## Fe5Pt4Au (P4/mmm)
r2SCAN results
site moments (Au): 0.06 μB

## MnAl2Ge (Cmcm, orthorhombic)
r2SCAN results
states at the Fermi level per eV per atom of its element (Mn 3d): 0.28
states at the Fermi level per eV per atom of its element (Al 3p): 0.051
states at the Fermi level per eV per atom of its element (Ge 4s): 0.006
states at the Fermi level per eV per atom of its element (Ge 4p): 0.13

## Ti2CoIr2CuIn2 (P-4m2, tetragonal)
r2SCAN results
states at Fermi level with spin-orbit coupling: 0.56 per eV per atom

## V8Ga4CN3 (P-3m1, trigonal)
r2SCAN results
magnetic moment: 0.00 μB/atom